Formula & Symmetry & System & Functional & Computed energy gap [eV] \\
\hline
PtMgLiSb(110) surface & F-43m & slab thickness = 9.1 Å & r2SCAN & 0.00 \\